Calculated properties

Within r2SCAN+rVV10, the etch step (*CH2)2(*O)SiF + H(g) → (*CH2)2SiF• + *OH (H• breaking the Si-O back bond, from the O side; CH2 in place of two of the site's O neighbours) on (101)-oriented α-cristobalite SiO₂ with 4.9 single surface silanol groups per square nanometer (simulation cell of 1.63 nm²) (remark: charges from the smooth valence density) is found to have a Bader charge of the reacting O atom at the transition state of -1.58 e, a Bader charge of the reacting Si atom at the transition state of 2.74 e and a Bader charge of the reacting H atom at the transition state of 0.35 e. The Mg_{Hf}-V_{O} complex in polar orthorhombic HfO₂ in Pca2₁, #29 (charge -1, spin 1/2, on the O site with 3 Hf at a mean 2.10 Å, about C1 symmetry, nucleus: O with 4 Hf at 2.10 to 2.32 Å, 2.2 Å from the atom with the most spin) was studied in PBEsol on HSE06 geometries (remark: the electron may be partly the host's own), where its isotropic ¹⁷O hyperfine coupling a equals -15.1 MHz, its axial ¹⁷O hyperfine coupling b (A∥ = a + 2b) equals -4.30 MHz, its quadrupole coupling eQVzz/h of ¹⁷O equals -1.03 MHz and its net spin on the atom (in its Voronoi cell) equals 0.071 electrons. A Zn atom (neighbours O at 1.82, 1.84 and 1.97 Å; nearest metal Zn at 2.75 Å; 2.13 Å from the defect) at an O vacancy (charge +2; the missing O was bonded to 2 Ga and 2 Zn; nearest metals Zn at 2.1 Å, Ga at 2.5 Å, Ga at 2.6 Å, Ga at 2.6 Å and Zn at 2.7 Å) in amorphous Ga-Zn oxide (Ga:Zn = 1:2) was studied in HSE06 ΔSCF on r2SCAN geometries (remark: not checked against measurements; a learned potential made the glass; without the cell's charged background, about 0.2 eV higher per unit of positive charge), where its core-level Zn 2p binding-energy shift (relative to its element's mean in the defect-free film) equals 0.12 eV. N₂H₄* → NH₂NH* + H* on acac-precovered Ru(10-15) (1.8 acac/nm²) (1.69 nm² cell, acac: acetylacetonate) was studied in r2SCAN+rVV10//rev-vdW-DF2 (remark: the same calculation in rev-vdW-DF2 missed its lab check on clean surfaces' barriers; any barrier to entering the layer is left out), where its energy of the transition state relative to the gas-phase reactant equals -1.88 eV. amorphous Si₂N₂O functionalized with 1.7 NH₂, 3.4 OH and 3.4 NH nm⁻², plus 6.8 adsorbed HF nm⁻² (surface area of 1.18 nm² per cell) was studied in r2SCAN+rVV10 (remark: a rebuilt layer, which a real surface needn't reach; one patch of a glass that a learned potential made; the starting surface has a lower form), where its mean Bader charge before the modification (lifted surface N bonded to 2 H of the added atoms) equals -2.00 e and its mean Bader charge after the modification (lifted surface N bonded to 2 H of the added atoms) equals -1.11 e. the gas-phase abstraction Co(tmeda)Cl2 + CH3 → Co(CH3N(CH2)CH2CH2N(CH3)CH3)Cl2 + CH4 (tmeda: tetramethylethylenediamine) was studied in ωB97X-D3(BJ) (remark: spin-contaminated), where its Hirshfeld charge on the Co in the first product equals 0.19 e. As on Si's site next to Zn on Si's site in diamond cubic Si in Fd-3m (net spin 1 μB at charge 0 and 0 μB at charge -1) was studied in r2SCAN (remark: less sure for a partly filled level; depends on the cell's size; from an extrapolated curve; such barriers missed their lab check, and real ones can be far lower), where its classical capture barrier from the configuration-coordinate curves (electron capture at charge 0) equals 0.84 eV and its classical capture barrier from the configuration-coordinate curves (hole capture at charge -1) equals 0.27 eV. Within r2SCAN+rVV10, the band of the Hf-O stretch of O bonded to two Al and Hf (mixed with the Al-O stretch of O bonded to two Al and Hf; one mode per cell) at the reacting site before the step O-HfCl3* + H2O → O-HfCl2(OH)* + HCl (earlier: HfCl4 binds at O-H and loses Cl as HCl) on hydroxyl-covered (0001) face of alpha-Al₂O₃ with 15.3 bridged OH groups/nm² (in-plane cell area of 1.4 nm²) (remark: such values missed their lab check in r2SCAN+rVV10) is found to have a harmonic wavenumber of 761 cm-1 and a harmonic wavenumber with D in place of H of 756 cm-1. an As dangling bond backed by one each of Al, Ga and In, with an O atom added, near the interface of Al₂O₃ on As-terminated In₀.₅Ga₀.₅As(001) (In₀.₅Ga₀.₅As side of interface 2 with Al₂O₃ (lower In₀.₅Ga₀.₅As(001) face, As-terminated), distance 0.8 Å) was studied in r2SCAN (remark: one site in one model; shallow levels aren't counted; a lower structure may be missing; the passivant also bonds to other atoms), where its stable charge with the Fermi level at the VBM of In0.5Ga0.5As equals 1 e and its stable charge with the Fermi level at the CBM of In0.5Ga0.5As equals -1 e. Within harmonic transition-state theory on rev-vdW-DF2, CH₂* → CH* + H* on Al/Cu-terminated θ-CuAl₂(101) (remark: this method missed its lab check on barriers) is found to have a log10 of the forward rate constant in s⁻¹ (200 °C) of 1.8, a log10 of the forward rate constant in s⁻¹ (300 °C) of 3.7, a log10 of the forward rate constant in s⁻¹ (400 °C) of 5.1 and a log10 of the backward rate constant in s⁻¹ (300 °C, per site at unit coverages) of 5.8. Within TASK on r2SCAN geometries, In-site-doped InP (F-43m) with 3.1×10²⁰ B atoms per cm³ (1.56% of that sublattice) (periodic impurity array (q = 0), undoped r2SCAN+rVV10 latt. params., w/o SOC) (remark: not checked against measurements) is found to have a shift of the valence band edge on doping (aligned at the host's cores) of 0.001 eV, a spectral weight kept by the valence band edge of 98 %, a share of the valence band edge on B of 0.1 %, a shift of the conduction band edge on doping (aligned at the host's cores) of -0.137 eV, a spectral weight kept by the conduction band edge of 83 % and a share of the conduction band edge on B of 2.9 %. Os_{Ti} in rutile (O₂Ti) (charge +2, spin 1, about C2h symmetry, nucleus: Os with 6 O at 1.87 to 1.95 Å, part of the defect and with the most spin) was studied in PBEsol on HSE06 geometries, where its net spin on the atom (in its Voronoi cell) equals 1.128 electrons. Within HSE06, the Sn_{Ga}-V_{Ga} complex in monoclinic GaInO₄Zn in P2/m, #10 (cation-ordered structure, total magnetic moment 2 μB for q = 0 and 1 μB for q = -1) (remark: one charge is never the lowest (negative U); the spin is unsure) is found to have a transition level above valence band (0/-1) of 1.09 eV and a transition level below conduction band (0/-1) of 1.93 eV. Within PBEsol on HSE06 geometries, the Si_{Y}-V_{O} complex in bixbyite O₃Y₂ (charge +2, spin 1/2, on the Y site with 6 O at a mean 2.28 Å, about C1 symmetry, nucleus: Si with 4 O at 1.68 to 1.69 Å, part of the defect, 3.74 Å from the atom with the most spin) is found to have a net spin on the atom (in its Voronoi cell) of 0.010 electrons. B on Si's site in β-Si3N4 in P63/m (neutral, 1 unpaired electron, 1e20 defects/cm³) was studied in r2SCAN + T-matrix and Boltzmann transport (remark: this method missed its lab check; leaves out scattering by the defect's spin or reorientation; this method makes the pure crystal's conductivity far too high), where its mean phonon-defect scattering rate (2 THz) equals 0.16 ns⁻¹, its mean phonon-defect scattering rate (3 THz) equals 0.95 ns⁻¹, its mean phonon-defect scattering rate (4 THz) equals 2.1 ns⁻¹, its mean phonon-defect scattering rate (6 THz) equals 22 ns⁻¹, its mean phonon-defect scattering rate (8 THz) equals 66 ns⁻¹ and its mean phonon-defect scattering rate (12 THz) equals 82 ns⁻¹. Within HSE06 at r2SCAN's lattice, S_{N} in hexagonal GaN (charge +1, C3v symmetry, local vibrational mode: the highest of 2, in a phonon gap) (remark: its lab check passed, but had no case like this) is found to have a harmonic wavenumber of 402 cm-1.